Calculated properties

Compound	System	Functional	Remark	Result
α-cristobalite SiO2(101) with 4.9 F per nm², further modified by adding HF (1.2 per nm²)	recoil ejection of H2O from the surface, kick along the outward normal to the group H2O as a whole, which has no covalent bonds to the surface and whose O lies 0.46 Å below the highest atom, 1.63 nm² cell at 0 K	r2SCAN molecular dynamics	not checked against measurements; may be off, as the trajectory didn't conserve energy well; the threshold for a recoil of one of its atoms alone could be quite different	critical recoil energy 0.257 eV; minimum recoil energy for ejection over the removal energy at frozen geometry 0.97
copper (110) (clean starting surface, added bromine coverage 11.2 nm⁻²)	recoil ejection of Br from the surface, kick along the outward normal to the Br atom, which has 2 Br-Cu bonds to the surface and is outermost, 0.72 nm² cell at 0 K	r2SCAN molecular dynamics	this method missed its lab check on differences between elements' cohesive energies	critical recoil energy 4.36 eV; minimum recoil energy for ejection over the removal energy at frozen geometry 1.18
initially clean Ge(100)-p(2×2) (asymmetric dimers) with 4.7 HCl/nm² added	recoil ejection of H from the surface, kick along the outward normal to the H atom, which has 1 H-Ge bond to the surface and lies 0.50 Å below the highest atom, 1.28 nm² cell at 0 K	r2SCAN molecular dynamics	this method missed its lab check on differences between elements' cohesive energies	critical recoil energy 3.29 eV; minimum recoil energy for ejection over the removal energy at frozen geometry 1.01
aminated monoclinic HfO2(001), with 3.8 bridging NH2 and 3.8 bridging OH per nm², then modified (NH2 replaced by Cl: 0.9 per nm²)	recoil ejection of HfCl from the surface, kick along the outward normal to the group HfCl as a whole, which has 5 Hf-O bonds to the surface and whose Hf lies 2.54 Å below the highest atom, 1.06 nm² cell at 0 K	r2SCAN molecular dynamics	not checked against measurements; it probably comes clear as an ion, and the cost of making it neutral is counted; may be off, as the trajectory didn't conserve energy well; the threshold for a recoil of one of its atoms alone could be quite different	threshold energy for recoil ejection of Hf in the form of HfClO2 16.9 eV
initially bare cubic TaN(100), then modified (added O: 1.3 per nm²)	recoil ejection of O from the surface, kick along the outward normal to the O atom, which has 1 O-Ta bond to the surface and is outermost, 0.77 nm² cell at 0 K	r2SCAN molecular dynamics	not checked against measurements	critical recoil energy 9.01 eV; minimum recoil energy for ejection over the removal energy at frozen geometry 1.02
OH-terminated a-InGaZnO4, reconstructed, with 6.9 Cl/nm² substituted for OH	recoil ejection of ZnCl from the surface, kick along the outward normal to the group ZnCl as a whole with ligands that it shared with its neighbours, which has 3 Zn-O, 1 Zn-Cl and 2 Cl-Zn bonds to the surface and whose Zn lies 1.70 Å below the highest atom, 1.16 nm² cell at 0 K	r2SCAN molecular dynamics	not checked against measurements; it probably has to squeeze past another atom; a weaker kick sends it skimming sideways, and might free it in the end; a learned potential made the glass; the threshold for a recoil of one of its atoms alone could be quite different	critical recoil energy 12.7 eV; minimum recoil energy for ejection over the removal energy at frozen geometry 1.46
aluminum (111) (clean starting surface, added chlorine coverage 4.8 nm⁻²)	recoil ejection of AlCl from the surface, kick along the outward normal to the group fragment of 1 Al and 1 Cl as a whole with ligands that it shared with its neighbours, which has 9 Al-Al and 1 Cl-Al bonds to the surface and whose Al lies 5.60 Å below the highest atom, 0.83 nm² cell at 0 K	r2SCAN molecular dynamics	this method missed its lab check on differences between elements' cohesive energies; a weaker kick already tears the group apart; it passes close to another atom; the threshold for a recoil of one of its atoms alone could be quite different	threshold energy for recoil ejection of Al in the form of Al2Cl4 4.93 eV